the Σ89 (850)[001] symmetric tilt grain boundary in fcc Rh / r2SCAN / shortest Rh–Rh interatomic distance 2.37 Å